First-principles data

transition-state theory on HSE06-D3(BJ)//r2SCAN+rVV10 run on amorphous SiO2 with 4.1 F per nm², reaction F* + HfCp(NMe2)3 → NMe2* + Hf(C5H5)F(NMe2)2 (HfCp(NMe2)3 = (cyclopentadienyl)tris(dimethylamido)hafnium), 1.45 nm² cell, gas at 10 Pa (remark: r2SCAN+rVV10 missed its lab check on sticking probabilities; a higher saddle may lie on the way; a lower path may exist; one patch of a glass that a learned potential made; the slab has a lower form) finished: log10(r_net / s⁻¹) per site at 150 °C, competing reactions neglected = 4.0, log10(r_net / s⁻¹) per site at 250 °C, competing reactions neglected = 3.0, log10(r_net / s⁻¹) per site at 350 °C, competing reactions neglected = 1.8, log10(r_net / s⁻¹) per site at 450 °C, competing reactions neglected = 1.0
transition-state theory on HSE06-D3(BJ)//r2SCAN+rVV10 run on a-Si₃N₄ with 4.3 NH₂/nm² and 4.3 NH/nm², reaction N-H* + HfCp(NMe2)3 → N-Hf(C5H5)(NMe2)2* + HNMe2 (HfCp(NMe2)3 = (cyclopentadienyl)tris(dimethylamido)hafnium) at a full inhibitor layer of acetic acid (bound by AcOH + NH2* → C2H3O2* + NH3; 4.3 per nm²), 10 Pa gas pressure, 1.16 nm² cell (remark: not checked against measurements; a spectator ligand has slipped on or left its metal; from a constrained structure, not a true saddle; its edge-sharing tetrahedra may be unusually reactive; one patch of a glass that a learned potential made; the slab has a lower form; with estimated vibrations) finished: log10(r_net / s⁻¹) per site at 150 °C, competing reactions neglected = -23.3, log10(r_net / s⁻¹) per site at 250 °C, competing reactions neglected = -19.7, log10(r_net / s⁻¹) per site at 350 °C, competing reactions neglected = -17.2